| Crystal | Space group | Case | Theory | Formation energy from the elements [eV atom⁻¹] | expt. |
|---|---|---|---|---|---|
| cubic Na₃ScBr₆ | No. 225 | - | r2SCAN+rVV10 | -1.7 | - |
| triclinic LiMnH₂F₆ | No. 1 | - | r2SCAN+rVV10 | -2.4 | - |
| rhombohedral FePt(CN)₂ | No. 166 | - | r2SCAN | 0.2 | - |
| hexagonal CaIr₂B | No. 180 | - | PBE | -0.3 | - |
| cubic Hg₃Se₂Br₂ | No. 199 | - | r2SCAN+D4 | -0.5 | - |
| Mn3MoO6 | R3 | - | r2SCAN | -2.0 | - |
| monoclinic Cs₂Co₂O₅ | No. 4 | - | r2SCAN+U | -1.2 | - |
| monoclinic Cs₂TlAlH₆ | No. 12 | non-spin-polarized | r2SCAN | -0.2 | - |
| alpha-NaVO₃ | - | - | r2SCAN+U | -2.4 | formation enthalpy = -1145 kJ/mol (monoclinic, 298 K) |
| cubic MgNbCo₂ | No. 225 | - | r2SCAN | -0.1 | - |
| hexagonal CsScCl₃ | No. 194 | - | r2SCAN | -2.3 | - |
| trigonal VWC₂ | No. 156 | - | r2SCAN | -0.3 | - |